* tetragonal ordered Zr$_{0.5}$Ti$_{0.5}$Ag$_2$ in No. 123: DFT-r2SCAN unscreened Drude plasma energy 2.85 eV, smallest eigenvalue of the unscreened plasma frequency tensor 2.20 eV, energy of the lowest plasmon mode 10.68 eV, plasmonic figure of merit −ε′/ε″ at 633 nm 0.10, solar-weighted absorptance of an optically thick sample 46 %, visible transmittance T$_{vis}$ at a film thickness of 10 nm 29 %
* hexagonal HfZn$_2$ in No. 189: DFT-r2SCAN reflectance at 450 nm 51 %, reflectance at 550 nm 56 %, reflectance at 633 nm 56 %, reflectance at 650 nm 55 %
* orthorhombic AgOsCl$_2$F$_6$ in No. 65: r2SCAN+rVV10 size of the spin moment per osmium atom with spin-orbit interaction included 1.35 Bohr magnetons, total spin magnetization with SOC 2.91 μB per formula unit
* tetragonal Zr$_4$PtCu in No. 97: DFT-r2SCAN G 25.7 GPa, elastic modulus (E) 72.4 GPa, Poisson ratio 0.41, crystallographic density D$_x$ 8.79 g/cm³, B 131 GPa, A$_U$ 1.3